First-principles data

Task: estimate the DFT (r2SCAN) result for orthorhombic Cs2Ag2GeS4 (space group Pccm, orthorhombic).
Answer: net spin moment 0.00 μB/atom

Q: What does DFT-PBE give for L12 Pt3In (space group Pm-3m, cubic)?
A: The net spin moment is 0.00 μB/atom.

Task: estimate the r2SCAN+U result for monoclinic TlNiF7 (space group P2_1, monoclinic).
Answer: net spin moment 0.00 μB/atom

Q: What does DFT (LDA) give for LaNiGe2Si (space group I4mm)?
A: The net spin moment is 0.00 μB/atom.

Task: estimate the DFT (r2SCAN) result for Ca2ZrS4 (space group Imma).
Answer: net spin moment 0.00 μB/atom

Q: What does DFT (r2SCAN) give for CaNH (space group Pnma)?
A: The net spin moment is 0.00 μB/atom.

Task: estimate the DFT (r2SCAN) result for rhombohedral CsTh3Sb4 (space group R-3m, rhombohedral).
Answer: net spin moment 0.00 μB/atom

Q: What does DFT (r2SCAN) give for trigonal LiNb2Se4 (space group P-3m1, trigonal)?
A: The net spin moment is 0.00 μB/atom.

Task: estimate the DFT (r2SCAN) result for hexagonal CdThF6 (space group P-6m2, hexagonal).
Answer: net spin moment 0.00 μB/atom

Q: What does DFT (r2SCAN) give for MgZrF6 (space group Fm-3m)?
A: The net spin moment is 0.00 μB/atom.

Q: What does DFT (r2SCAN) give for YMo6Se8 (space group R-3)?
A: The net spin moment is 0.00 μB/atom.

Task: estimate the DFT (r2SCAN) result for orthorhombic CsVB2O6 (space group Pmn2_1, orthorhombic).
Answer: net spin moment 0.00 μB/atom

Q: What does DFT (r2SCAN) give for triclinic Sr4MgRe2O12 (space group P-1, triclinic)?
A: The net spin moment is 0.00 μB/atom.

Task: estimate the DFT (r2SCAN) result for orthorhombic LaMo2As2 (space group Immm, orthorhombic).
Answer: net spin moment 0.00 μB/atom

Q: What does r2SCAN+D4 give for trigonal ZnAlSbI (space group P-3m1, trigonal)?
A: The net spin moment is 0.00 μB/atom.

Q: What does DFT (r2SCAN) give for tetragonal KIr2Ge2 (space group I4/mmm, tetragonal)?
A: The net spin moment is 0.00 μB/atom.